Within ωB97M-V//ωB97X-D3(BJ), gaseous Lu(OH)3 (name: trihydroxolutetium) is found to have a Lu 6s character of the excess-electron orbital in the relaxed anion of 46 %, a Lu 5d character of the excess-electron orbital in the relaxed anion of 11 %, a weight of the relaxed anion's excess-electron orbital outside the span of the occupied free-atom shells of 38 % and a r_rms of the extra electron's orbital in the relaxed anion of 2.9 angstrom.

Within r2SCAN+rVV10, the etch step (*O)Si(CH3)3 + HCl(g) → *OH + SiCl(CH3)3(g) (HCl breaking the last Si-O back bond) on single-silanol-terminated (101) surface of α-cristobalite SiO₂ with a hydroxyl density of 4.9 nm⁻² (A_cell = 1.63 nm²) (remark: not checked against measurements) is found to have an energy of adsorption before reaction (negative = favourable) of -0.28 eV, a reaction energy ΔEr (free reactants → free products) of 0.24 eV, a reaction energy before product desorption (relative to isolated reactants) of -0.28 eV and a desorption energy E_des of the volatile product of 0.51 eV.

Within transition-state theory on optB88-vdW//r2SCAN+rVV10, the reaction [O]* + MoO2Cl2 → Cl* + [O]MoO2Cl* at a full inhibitor layer of acetic acid (bound by AcOH → C2H3O* + O* + ½ H2; 3.9 per nm²) on Mo (110), bare (supercell area 1.54 nm², p_gas = 10 Pa) (remark: not checked against measurements; an unconfirmed saddle; the product can fall back, so it assumes a further step that takes 1 s; with estimated vibrations) is found to have a log10 of the net turnover frequency in s⁻¹ at 250 °C, neglecting competing reactions of -4.3, a log10 of the net turnover frequency in s⁻¹ at 400 °C, neglecting competing reactions of -4.1 and a log10 of the net turnover frequency in s⁻¹ at 550 °C, neglecting competing reactions of -5.9.

W adatom on W(110), ε_biax = −3% was studied in DFT (PBEsol) (remark: the same calculation in r2SCAN+rVV10 missed its lab check on metal adatoms), where its Ead, free-atom reference (negative for exothermic adsorption) equals -7.467 eV.

The reaction F* + H* → HF(g) (recombinative desorption) at neighbouring atoms of two dimers in one row (Ge-F and Ge-H) on otherwise unpassivated Si(001)-(2×1) (in-plane supercell area 2.36 nm²) was studied in RPBE//r2SCAN+rVV10 (remark: r2SCAN+rVV10 missed its lab check on barriers; a state with two lone dangling bonds may have a lower, spin-polarized form), where its energy barrier equals 1.29 eV and its Ea,rev (from adsorbed products) equals 0.55 eV.

GaN in P63mc (wurtzite structure, under a constant hydrostatic pressure of 4 GPa, in tension along [2-1-10], other stresses relaxed, stress and strain counted from the hydrostatic state) was studied in HSE06 on r2SCAN geometries (remark: on a coarse k-mesh that may miss the band edges), where its bandgap at the r2SCAN peak stress equals 2.01 eV.

Within DFT (PBEsol), a C_N center in rock-salt TiN in Fm3̄m, No. 225 (remark: not checked against measurements) is found to have an isotropic elastic dipole (positive for lattice expansion) of 2.2 eV.

Within r2SCAN+rVV10, the ligand transfer O* + MoF6 → O-MoF5* + F*, which hands F to a top Hf atom (originally bonded to 6 O) on m-HfO₂(1̄11), clean surface (1.31 nm² slab cell) (remark: not checked against measurements; a higher saddle may lie on the way) is found to have an intrinsic activation energy (relative to the adsorbed reactant) of 0.18 eV, an ETS relative to the separated reactants of -2.65 eV and a transition-state energy relative to the final state, ETS − EFS of 0.40 eV.